Calculated properties

Q: What does r²SCAN+D3(BJ)-ATM give for rhombohedral NaLi2AsBr6 (R-3, #148)?
A: The ε(0) is 12.6.

Q: What does r²SCAN+D3(BJ) give for monoclinic SrV2O6 (C2/m, #12) (+0.8% equibiaxial strain in (010))?
A: The ε(0) is 21.2.

Task: estimate the DFT (PBEsol) result for orthorhombic BaSi2 (-2% axial strain in the [010] direction) (remark: doubtful).
Answer: ε(0) 20.4

Q: What does DFT (r2SCAN) give for tetragonal LaPbO2Br (I4mm, #107)?
A: The ε(0) is 17.1.

Task: estimate the DFT (PBEsol) result for trigonal NaInSe2 (P-3m1, #164) (remark: doubtful).
Answer: ε(0) 16.4

Task: estimate the DFT (PBEsol) result for trigonal ordered Sc0.5In0.5N (P-3m1, #164) (remark: doubtful).
Answer: ε(0) 43.2

Task: estimate the DFT (r2SCAN) result for orthorhombic Mg2GaPN4 (Pmn2_1, #31) (-1.6% equibiaxial strain in (001)).
Answer: ε(0) 8.3

Q: What does DFT (PBEsol) give for orthorhombic ZnSiAs2 (Pna2_1, #33) (remark: doubtful)?
A: The ε(0) is 14.0.

Task: estimate the r²SCAN+D3(BJ)-ATM result for cubic Fr2LuAgBr6 (Fm-3m, #225) (+1.5% strain along the [110] axis, no transverse cell relaxation).
Answer: ε(0) 8.9

Task: estimate the DFT (r2SCAN) result for rhombohedral ordered MgS0.5Te0.5 (R3m, #160) ([1-100]–[0001] shear strain: +1.5%).
Answer: ε(0) 7.2

Q: What does DFT (r2SCAN) give for yavapaiite-type SrGeP2O8 (C2/m, #12)?
A: The ε(0) is 10.7.

Task: estimate the DFT (PBEsol) result for rhombohedral RbCs4AuP2 (R-3m, #166) (remark: doubtful).
Answer: ε(0) 17.6

Task: estimate the r²SCAN+D4 result for orthorhombic Bi2SeO6 (Ccce, #68).
Answer: ε(0) 42.7

Q: What does DFT (r2SCAN) give for monoclinic RbCdClBr2 (P2_1/m, #11) (+0.75% equibiaxial strain in (001))?
A: The ε(0) is 8.3.

Q: What does DFT (PBEsol) give for monoclinic BaAsPN4 (Cc, #9)?
A: The ε(0) is 11.5.

Task: estimate the DFT (PBEsol) result for BaB2GeO6 (R-3) (-0.75% uniaxial strain along [0001]).
Answer: ε(0) 10.6